Ru2Ag3LiO6(010) slab (C2/m), 4.4 Å film; r²SCAN; surface formation energy: 1.48 J m⁻²
AsSeCl (C2/m), two-dimensional (2D) nanosheet, 2 layers; r²SCAN; electron affinity (EA): 4.83 eV
Mo3NbTa4 (Pmmm); GGA-PBEsol; DOS within ~0.4 eV of E_F: 0.919 states/eV per atom
AlMo5Nb6(001) slab (Immm), 20.3 Å film; r²SCAN; avg. NN distance r_NN: 2.737 Å; film thickness measured between the outermost atomic centers: 18.20 Å; smallest interatomic separation: 2.638 Å
Al3LaO6(001) slab (C2/c), 5.4 Å film; HSE; ionization potential: 6.31 eV
TaTi5N6 (C2/m); vdW-DF-cx; calculated VBM–CBM gap: 0.00 eV
In6NPAs4 (Pm), neutral Vac_In (site 1 of 6), 24-atom cell, from the pure elements; r²SCAN; formation enthalpy: 3.72 eV
Al4GaSb5(100) slab (I-4m2), 4.4 Å film; r²SCAN; ionization potential: 5.32 eV
MnCsAs (P4/nmm), neutral Vac_Cs, 24-atom cell; HSE; total magnetization of the cell: 0.000 Bohr magnetons; largest local magnetic moment (spin contribution): 4.109 Bohr magnetons
ZnTi2N MAX phase, substitutional vanadium impurity at the Ti site, 1 in 16; BEEF-vdW (remark: doubtful: it includes the strain energy of another functional's geometry); ΔE_sub: 0.76 eV
MgSc6Ir5 (Immm); r²SCAN; formation enthalpy: -0.98 eV/atom
LaAuS2 (C2/m); GGA-PBEsol; directionally averaged hole effective mass (harmonic mean): 0.866 m_e; G_H: 10.18 GPa; Young's modulus E in the Hill approximation: 28.12 GPa; ν (Hill average): 0.382; polycrystalline longitudinal sound velocity: 2.949 km/s
La3InGe (Fmmm); HSE; DOS within ~0.4 eV of E_F: 0.645 states/eV per atom
ZnPd2Fe, film with its surfaces parallel to the (110) planes, about 8 Å thick, with In for the outermost Zn; GGA-PBEsol; net spin moment: 0.83 μ_B/atom
Nb5Ta2 (I4/mmm), neutral Vac_Nb (site 3 of 3), 35-atom cell; GGA-PBEsol; DOS within ~0.4 eV of E_F: 1.333 states/eV per atom
Cs2Au2SnS4 (C2/c), Bi substituting for Sn, 1 in 4; GW (G0W0@r²SCAN); calculated maximum gap around the Fermi energy: 1.425 eV; calculated electronic gap between occupied and empty levels: 1.191 eV
MgZnSnO4 (Imma), neutral O vacancy (next to 1 Mg, 2 Sn and 1 Zn), 28-atom cell; HSE; calculated maximum gap around the Fermi energy: 2.132 eV; calculated electronic gap between occupied and empty levels: 2.132 eV
SrPtZn (P-6m2), Hg substituting for Zn, 1 in 8; GGA-PBEsol; DOS within ~0.4 eV of E_F: 0.406 states/eV per atom
ZnPt2Y (P4/mmm), neutral Pt_Y, 32-atom cell; OFR2; DOS within ~0.4 eV of E_F: 0.305 states/eV per atom
Zr4TeSe3 (Pmm2); mBEEF (remark: doubtful: the cell and its end members may not have kept one structure); ΔE_mix vs. Pnma ZrTe and Pnma ZrSe: 34.94 meV/atom
Zr2HfS6, Bi_Hf in a sheet, 1 in 4; MS1; work function φ: 6.82 eV
MgCdSe2 (R-3m), (11-20) surface, 7.9 Å film; r²SCAN; surface formation energy: 0.62 J m⁻²
Ag2BaGeSe4 (I222), Bi_Se, 1 in 16; r²SCAN+rVV10+SOC (remark: doubtful: it includes the strain energy of another functional's geometry); ΔE_sub: 2.11 eV
SrCF(010) slab (C2/m), 6.1 Å film; r²SCAN+rVV10; ionization potential: 4.53 eV